First-principles data

HfSiO4 (I41/amd), Si on Hf's site next to a vacancy of O, charge -1, spin 1/2, about C1 symmetry, nucleus: O with 2 Si at 1.66 to 1.74 Å and 1 Hf at 2.30 Å, 1.74 Å from the atom with the most spin; r2SCAN on HSE06 geometries; eQV_zz/h at the ¹⁷O nucleus -4.93 MHz; Voronoi spin population of the atom 0.041 electrons
alpha-aluminum oxide, Y–vacancy complex (YAl–VO), charge +1, spin 1/2, about C1 symmetry, nucleus: O with 4 Al at 1.88 to 2.09 Å, 1.94 Å from the atom with the most spin; r2SCAN on HSE06 geometries; eQV_zz/h at the ¹⁷O nucleus 1.07 MHz; Voronoi spin population of the atom 0.030 electrons
HZO (HfZrO₄) (Pc, monoclinic), F–W complex (FO–WHf), polar orthorhombic phase, Hf and Zr in alternate (001) planes, charge 0, spin 3/2, on the O site with 2 Hf and 1 Zr at a mean 2.11 Å, about C1 symmetry, nucleus: O with 1 Hf at 2.04 Å and 2 Zr at 2.04 to 2.15 Å, 2.8 Å from the atom with the most spin; r2SCAN on HSE06 geometries; eQV_zz/h at the ¹⁷O nucleus -1.03 MHz; Voronoi spin population of the atom 0.040 electrons
monoclinic ZrO2 (P21/c), Os on Zr's site, charge 0, spin 1, about C1 symmetry, nucleus: O with 1 Os at 2.04 Å and 2 Zr at 2.11 to 2.18 Å, 2.04 Å from the atom with the most spin; r2SCAN on HSE06 geometries; eQV_zz/h at the ¹⁷O nucleus -4.49 MHz; Voronoi spin population of the atom 0.065 electrons